DFT results

tetragonal Ti5InBi2 (I4/mcm) was studied in r²SCAN, where its partial DOS of Ti 3d states at EF per eV and Ti atom equals 1.20, its partial DOS of In 5s states at EF per eV and In atom equals 0.003, its partial DOS of In 5p states at EF per eV and In atom equals 0.11, its partial DOS of Bi 6s states at EF per eV and Bi atom equals 0.007 and its partial DOS of Bi 6p states at EF per eV and Bi atom equals 0.052. triclinic Ta3CoN (P-1) was studied in r²SCAN, where its dNN(Ta–N) equals 2.12 Å and its dNN(Ta–Co) equals 2.45 Å. Within r²SCAN, Fe3Rh3Si2 (R3m) is found to have a shortest Fe–Fe bond length of 2.45 Å, a dNN(Fe–Rh) of 2.49 Å, a dNN(Fe–Si) of 2.49 Å and a dNN(Rh–Si) of 2.50 Å. Within r²SCAN, orthorhombic ZrCuAl (Imm2) is found to have a main component Vzz of the EFG tensor at Cu of 2.91 ×10²¹ V/m², an asymmetry parameter of the electric field gradient at Cu of 0.01, a size of the Cu NMR quadrupolar coupling CQ of 15.5 MHz, a highest nuclear quadrupole resonance frequency of copper of 7.73 MHz, a main component Vzz of the EFG tensor at Al of 2.46 ×10²¹ V/m² and an asymmetry parameter of the electric field gradient at Al of 0.05. Within r²SCAN, Ti5GaAl2 (I4/mmm) is found to have a number of electrons in occupied 3p states per Al atom of 2.5 and a DOS-weighted average of E − EF over occupied Al 3p states of -2.98 eV. orthorhombic Ce2Pb3Bi3 (Pmmm) was studied in r²SCAN+rVV10, where its Ce spin moment magnitude (with SOC) equals 1.08 μ_B. monoclinic SnNb2Te4 (P21/c) was studied in r²SCAN+rVV10, where its ratio of bulk modulus to shear modulus equals 1.62, its longitudinal speed of sound equals 3.15 km/s, its shear wave velocity equals 1.83 km/s, its Debye velocity equals 2.03 km/s, its Debye temp. equals 199 K and its minimum phonon thermal conductivity equals 0.41 W/mK. monoclinic Cs3Ce2PuTe6 (C2/m) was studied in r²SCAN+rVV10, where its average volume per atom equals 41.7 Å^3/atom. Within r²SCAN, tetragonal La2Rh2Sb (P4/mbm) is found to have a real part of the dielectric function at 633 nm of 1.1 and an imaginary part of the dielectric constant at a wavelength of 633 nm of 21. Within r²SCAN+rVV10, monoclinic Ga4SnSe7 (Pc) is found to have an avg. Bader charge (Ga) of 1.06 e, an avg. Bader charge (Sn) of 0.94 e and an avg. Bader charge (Se) of -0.74 e. tetragonal Cs2TlFeO4 (I-4) was studied in r²SCAN+U, where its dNN(Fe–O) equals 1.88 Å, its dNN(Tl–O) equals 2.16 Å and its dNN(Cs–O) equals 3.00 Å. Within r²SCAN, Sc6MgSn (P4/mmm) is found to have a theoretical bandgap energy of 0.00 eV. hexagonal BaPt2Ga (P63/mmc) was studied in r²SCAN, where its main component Vzz of the EFG tensor at Ba equals -17.4 ×10²¹ V/m², its asymmetry parameter of the electric field gradient at Ba equals 0.00, its size of the Ba NMR quadrupolar coupling CQ equals 99.1 MHz, its highest nuclear quadrupole resonance frequency of barium equals 49.6 MHz, its main component Vzz of the EFG tensor at Ga equals 9.97 ×10²¹ V/m² and its asymmetry parameter of the electric field gradient at Ga equals 0.00. Within r²SCAN, tetragonal NiPdS2 (P-4m2) is found to have a formation energy of -0.44 eV per atom. Within r²SCAN, monoclinic Ca3PaNp2N6 (C2/m) is found to have a magnetic moment per atom of 0.58 μB per atom. Within r²SCAN, LaPtP (I41md) is found to have a real part of the dielectric function at 633 nm of 6.7 and an imaginary part of the dielectric constant at a wavelength of 633 nm of 11. Within r²SCAN, tetragonal Ni2PtSb (P4/mmm) is found to have an absorption cross section per particle volume (C_abs/V) for a small sphere immersed in water, 400 to 700 nm of 15 μm²/μm³ and an absorption cross section per particle volume (C_abs/V) for a small sphere immersed in water, 700 to 1350 nm of 3.2 μm²/μm³. Within r²SCAN, ErV6Sn6 (P6/mmm) is found to have an interband part of Im ε(ω) at a photon energy of 3 eV of 14 and an interband part of Im ε(ω) at a photon energy of 5 eV of 14. rhombohedral EuHf(BO3)2 (R-3) was studied in r²SCAN, where its Bader volume averaged over Eu sites equals 18.7 Å^3, its Bader volume averaged over Hf sites equals 9.9 Å^3, its Bader volume averaged over B sites equals 1.6 Å^3 and its Bader volume averaged over O sites equals 14.9 Å^3. hexagonal La6PdTe2 (P-62m) was studied in r²SCAN+rVV10, where its ħω_p equals 1.69 eV, its Fermi velocity vF (rms) equals 2.03 ×10⁵ m/s, its ρ0λ product equals 39.5 ×10⁻¹⁶ Ω m², its lowest free-carrier plasma energy equals 1.12 eV, its ωp,max equals 2.46 eV and its ρ0λ along the best axis equals 21.6 ×10⁻¹⁶ Ω m². tetragonal Rh4In3Sn (I4/mmm) was studied in r²SCAN, where its number of electrons in occupied 5s states per Sn atom equals 1.2, its DOS-weighted average of E − EF over occupied Sn 5s states equals -8.94 eV, its number of electrons in occupied 5p states per Sn atom equals 2.5 and its DOS-weighted average of E − EF over occupied Sn 5p states equals -4.66 eV. monoclinic Sc6TeSe3 (P21/m) was studied in r²SCAN, where its partial DOS of Sc 3d states at EF per eV and Sc atom equals 0.67, its partial DOS of Te 5s states at EF per eV and Te atom equals 0.006, its partial DOS of Te 5p states at EF per eV and Te atom equals 0.039 and its partial DOS of Se 4p states at EF per eV and Se atom equals 0.040. rhombohedral RbNdSe2 (R-3m) was studied in r²SCAN+rVV10, where its ratio of bulk modulus to shear modulus equals 1.63, its longitudinal speed of sound equals 3.75 km/s, its shear wave velocity equals 2.18 km/s, its Debye velocity equals 2.42 km/s, its Debye temp. equals 226 K and its minimum phonon thermal conductivity equals 0.45 W/mK. tetragonal MnPd9Sb2 (P4/mmm) was studied in r²SCAN, where its fractional change in magnetic moment per fractional change in volume equals 0.13 and its incompressibility K equals 162 GPa. Within HSE, monoclinic La2NiIrO6 (P21/c) is found to have a maximum magnitude of the atomic-sphere moment μ(Ni) of 1.69 μ_B and a maximum magnitude of the atomic-sphere moment μ(Ir) of 0.46 μ_B. monoclinic BiMnIn2Se6 (C2/c) was studied in r²SCAN+rVV10 (remark: metallic, and in good metals electrons carry most of the heat), where its ratio of bulk modulus to shear modulus equals 3.56, its longitudinal speed of sound equals 3.37 km/s, its shear wave velocity equals 1.53 km/s, its Debye velocity equals 1.72 km/s, its Debye temp. equals 171 K and its minimum phonon thermal conductivity equals 0.40 W/mK. La2Pd3Ga5 (Ibam) was studied in r²SCAN, where its partial DOS of La 5d states at EF per eV and La atom equals 0.83, its partial DOS of La 4f states at EF per eV and La atom equals 0.099, its partial DOS of Pd 4d states at EF per eV and Pd atom equals 0.31, its partial DOS of Ga 4s states at EF per eV and Ga atom equals 0.041 and its partial DOS of Ga 4p states at EF per eV and Ga atom equals 0.47. tetragonal ZrTiCu2Ge4 (P4mm) was studied in r²SCAN, where its shear modulus equals 77.0 GPa, its modulus of elasticity in tension equals 192 GPa, its ν equals 0.25, its crystal density equals 7.37 g/cm^3, its incompressibility K equals 126 GPa and its universal anisotropy index (5G_V/GR + KV/KR − 6) equals 0.26. cubic CaAgP (F-43m) was studied in r²SCAN + spin-orbit coupling, where its electronic band gap at the r2SCAN+SOC level equals 0.91 eV. Within r²SCAN+rVV10 shifted to the HSE06 gap, cubic Cs2PaBr6 (Fm-3m) is found to have an absorption threshold for vertical transitions at α = 10 μm⁻¹ of 6.17 eV, a direct absorption coefficient at 589 nm of 0.00 per μm and an ideal solar cell efficiency η (thickness L = 0.5 μm, direct absorption) of 0.0 %. monoclinic magnesium chloride diammoniate (C2/m) was studied in r²SCAN+rVV10, where its effective mass of electrons along the crystallographic b axis equals 0.41 m₀, its me* at 4° from a equals 0.42 m₀ and its conduction-band effective mass at 4° from the normal to the (001) plane equals 0.43 m₀. Within r²SCAN, GdYRu2Si4 (Pm) is found to have a ħω_p of 3.68 eV, a Fermi velocity vF (rms) of 4.84 ×10⁵ m/s, a ρ0λ product of 19.8 ×10⁻¹⁶ Ω m², a lowest free-carrier plasma energy of 2.79 eV, an ωp,max of 4.18 eV and a ρ0λ along the best axis of 15.6 ×10⁻¹⁶ Ω m².